Computed values

intermetallic V3Pd5 in Cmmm, no. 65, neutral Pd on the vanadium site (next to 8 Pd and 4 V), 32-atom cell, V-rich by r2SCAN meta-GGA (remark: doubtful: the cells may be in different spin or electronic states, so their differences needn't come from the stated change) → energy of formation -0.8 eV
tantalum niobium carbide Ta2Nb2C3 in R-3m, no. 166 by r2SCAN meta-GGA → D(E) averaged from about 0.2 eV below to about 0.2 eV above EF 0.292 states/eV per atom
RbLiRhF6 in P312 by DFT (PBEsol) → net magnetic moment μ 0.1 Bohr magnetons per atom
tungsten molybdenum nitride W5MoN6 in P3m1, no. 156, neutral N vacancy (site 3 of 6), 48-atom cell, from the pure elements by r²SCAN+SOC (remark: doubtful: it includes the strain energy of another functional's geometry) → energy of formation 1.6 eV
WCoGe in P-62m by r2SCAN meta-GGA → D(E) averaged from about 0.2 eV below to about 0.2 eV above EF 0.515 states/eV per atom, electron spin polarization in an energy window around EF -16.14 %, maximum site-projected spin moment 1.159 Bohr magnetons
RhTeCl in C2/m, sheet, 1 layer by HSE06+BSE → binding energy of the lowest zero-momentum exciton 0.795 eV, E_opt (first bright exciton) 1.760 eV
intermetallic Pt9ZnIn2 in P4/mmm, no. 123 by MS1 → D(E) averaged from about 0.4 eV below to about 0.4 eV above EF 0.672 states/eV per atom
platinum nickel arsenide Pt5NiAs in Pmmm, no. 47, substitutional Sb on the As site, 1 in 4 by PBEsol+DMFT → max. long-lived d moment (PM state) 0.561 Bohr magnetons, largest instantaneous d-shell magnetic moment 1.062 Bohr magnetons